{"formula": "amorphous Hf2Si2O5N2", "case": "reaction Hf-O + HCl → Hf-Cl + H-O of one molecule with one Hf-O bond, at one 2.24 Å bond picked for a low transition state, with the attacked Hf bonded to 3 O and 2 N, and the leaving O to 1 Si and 2 Hf at angles of 110° and 112° to the bond, in the product", "xc": "r2SCAN+rVV10", "remark": "a learned potential made the glass; other bonds change too; the molecule falls apart with no barrier; the attacked bond doesn't fully break", "Bader atomic charge Q of the attacked hafnium centre [e]": 2.46, "Bader effective charge of the departing O atom [e]": -1.48, "q_Bader(Cl of the molecule) [e]": -0.72, "Bader charge of the transferred hydrogen [e]": 0.67}